crystal & case & theory & remark & O 1s XPS peak position on a binding-energy scale zeroed at the adsorbate-free surface's vacuum level and calibrated with one measured line [eV] & oxygen 1s core-electron binding energy shift (ΔCEBE) from the same level in the substrate [eV] \\
\hline
α-cristobalite SiO2(101) surface with 4.9 single silanol groups per nm² & O atom (in C5MoO5; bonded to C; accepting an H bond from O; one of 4 alike) of the adsorbed product of the step Mo(CO)6 → Mo(CO)5* + CO, coverage 0.61 per nm² & HSE06 ΔSCF on r2SCAN+rVV10 geometries & its lab check passed, but had no case like this; the product may have lower forms & 538.73 & 0.78 \\